Calculated properties

[rev-vdW-DF2] Al2CaS2Se2 (Cccm), neutral selenium-site vacancy, 56-atom host supercell, chemical potentials taken from the elemental phases (remark: doubtful: it includes the strain energy of another functional's geometry): E_form = 3.26 eV
[rev-vdW-DF2] HfZrC (P3m1), neutral Hf vacancy, 27-atom cell, from the pure elements (remark: doubtful: it includes the strain energy of another functional's geometry): E_form = 4.79 eV
[r2SCAN+D3(BJ)] Al4CN2O (I-42m), neutral N vacancy, 40-atom cell, from the pure elements: E_form = 6.11 eV
[LDA] CuI (copper monoiodide), neutral iodine antisite on the copper site in a sheet, 36-site supercell, μ_I at the I-rich limit (remark: doubtful: it includes the strain energy of another functional's geometry): E_form = -0.35 eV
[MACE-MPA-0 (machine-learned potential)] Sn5Ge6C (Cm), neutral carbon self-interstitial, 36-atom host supercell, chemical potentials taken from the elemental phases: E_form = 1.04 eV
[r²SCAN] Zn7CdS7Se (Pm), neutral sulfur-site vacancy (site 4 of 7), 32-atom host supercell, chemical potentials taken from the elemental phases: E_form = 3.99 eV
[MS0] ZnCdMg2O4 (P4/mmm), neutral zinc-site vacancy, 32-atom host supercell, chemical potentials taken from the elemental phases (remark: doubtful: it includes the strain energy of another functional's geometry): E_form = 3.01 eV
[r²SCAN] Cd5S4Se (R-3m), neutral Cd vacancy (site 1 of 3), 30-atom cell, from the pure elements: E_form = 3.13 eV
[SevenNet-l3i5 (machine-learned potential)] MgB2S4 (I4/m), neutral sulfur-site vacancy, 56-atom host supercell, chemical potentials taken from the elemental phases: E_form = 2.88 eV
[r2SCAN+SOC] V6HfP4 (P-6m2), neutral phosphorus-site vacancy (9-fold site), 33-atom host supercell, chemical potentials taken from the elemental phases (remark: doubtful: it includes the strain energy of another functional's geometry): E_form = 3.87 eV
[MS1] Ga5AlAs2Sb4 (Pm), neutral Sb interstitial, 24-atom cell, from the pure elements (remark: doubtful: it includes the strain energy of another functional's geometry): E_form = 2.91 eV
[MACE-MPA-0 (machine-learned potential)] InY3N2 (P6_3/mmc), neutral yttrium self-interstitial, 36-atom host supercell, chemical potentials taken from the elemental phases: E_form = 1.53 eV
[r2SCAN+SOC] In6P2As3Sb (P1), neutral indium-site vacancy (site 3 of 6), 24-atom host supercell, chemical potentials taken from the elemental phases (remark: doubtful: it includes the strain energy of another functional's geometry): E_form = 2.68 eV
[PET-OMat-S (machine-learned potential)] Pb7S2Se2Te3 (P-1), neutral selenium antisite on the tellurium site (site 2 of 2), 28-atom host supercell, chemical potentials taken from the elemental phases: E_form = -0.31 eV
[MS-PBEl] Bi2Pd4Sr3Sb2 (P-3m1), neutral palladium-site vacancy (8-fold site), 44-atom host supercell, chemical potentials taken from the elemental phases (remark: doubtful: it includes the strain energy of another functional's geometry): E_form = 0.59 eV
[MACE-MPA-0 (machine-learned potential)] MgH4O2Br2 (C2/m), neutral oxygen self-interstitial, 27-atom host supercell, chemical potentials taken from the elemental phases: E_form = 0.41 eV
[PBEsol] InTiHf2N (P4/mmm), neutral indium antisite on the titanium site, 30-atom host supercell, chemical potentials taken from the elemental phases: E_form = 3.24 eV
[HSE06] Mg4RbSb3 (P4/mmm), neutral copper at an interstitial site, 32-atom host supercell, chemical potentials taken from the elemental phases (remark: doubtful: it includes the strain energy of another functional's geometry): E_form = 1.38 eV
[r2SCAN+SOC] Pt7Sc (Fm-3m), neutral platinum-site vacancy (next to 12 Pt), 32-site supercell, μ_Sc at the Sc-rich limit: E_form = 1.01 eV
[PET-OMat-S (machine-learned potential)] Al2Zn13 (R-3m), neutral hydrogen at an interstitial site, 30-site supercell, μ_Al at the Al-rich limit: E_form = 1.36 eV
[MACE-MPA-0+D3(BJ) (machine-learned potential)] Zn8SSeTe6 (Pmm2), neutral Te interstitial, 32-atom cell, from the pure elements: E_form = 2.03 eV
[HSE06] Ga5InSr5 (P-6m2), neutral helium at an interstitial site, 33-atom host supercell, chemical potentials taken from the elemental phases (remark: doubtful: it includes the strain energy of another functional's geometry): E_form = 1.40 eV
[PET-MAD-S 1.6 (machine-learned potential)] Zr2Hf2S5Te3 (P1), neutral sulfur-site vacancy (site 2 of 5), 24-atom host supercell, chemical potentials taken from the elemental phases (remark: doubtful: it includes the strain energy of another functional's geometry): E_form = 3.91 eV
[LDA] V2WTaS8 (P-6m2), neutral hydrogen at an interstitial site, 36-atom host supercell, chemical potentials taken from the elemental phases (remark: doubtful: it includes the strain energy of another functional's geometry): E_form = -0.60 eV